We ran HSE06 on As4CdHg3Sb4 (space group R3m) (remark: doubtful: it includes the strain energy of another functional's geometry) and found that its energy relative to the composition-weighted average of HgSbAs and CdSbAs in their R3m forms is 14.27 meV atom⁻¹.